Computed values

With DFT (r2SCAN), we obtain for monoclinic silver metaborate [Cc, monoclinic] a magnetic moment per atom of 0.0 Bohr magnetons per atom.
Calculations on orthorhombic CoSrGe<sub>2</sub> [Cmcm, orthorhombic] with DFT (r2SCAN) yield a magnetic moment per atom of 0.0 Bohr magnetons per atom.
With HSE06+D3, we obtain for monoclinic HgZn<sub>8</sub>OHSe<sub>8</sub>Cl [P2<sub>1</sub>/m, monoclinic] a magnetic moment per atom of 0.0 Bohr magnetons per atom.
Calculations on trigonal CdTa<sub>2</sub>C [P-3m1, trigonal] with DFT (PBEsol) yield a magnetic moment per atom of 0.0 Bohr magnetons per atom.
Calculations on rhombohedral AlAgSr<sub>2</sub>As<sub>2</sub>Se [R3m, rhombohedral] with hybrid DFT (HSE06) yield a magnetic moment per atom of 0.0 Bohr magnetons per atom.
Calculations on CuMgGa2Si3BN8 [Pc] with hybrid DFT (HSE06) yield a magnetic moment per atom of 0.0 Bohr magnetons per atom.
Calculations on RhAuSn4 [P4/mmm] with DFT (r2SCAN) yield a magnetic moment per atom of 0.0 Bohr magnetons per atom.
With DFT (r2SCAN), we obtain for monoclinic calcium arsenate [C2/c, monoclinic] a magnetic moment per atom of 0.0 Bohr magnetons per atom.
Calculations on rhombohedral BiLa<sub>3</sub>O<sub>6</sub> [R-3, rhombohedral] with DFT (r2SCAN) yield a magnetic moment per atom of 0.0 Bohr magnetons per atom.
With r²SCAN+rVV10, we obtain for triclinic KB<sub>2</sub>C<sub>4</sub>N [P-1, triclinic] a magnetic moment per atom of 0.0 Bohr magnetons per atom.
Calculations on GdBi5MnGe5Te15 [Cm] with r²SCAN+rVV10 (remark: the magnetic order is undecided) yield a magnetic moment per atom of 0.4 Bohr magnetons per atom.
With r²SCAN+D4, we obtain for triclinic AuGe<sub>16</sub>F<sub>31</sub> [P1, triclinic] a magnetic moment per atom of 0.0 Bohr magnetons per atom.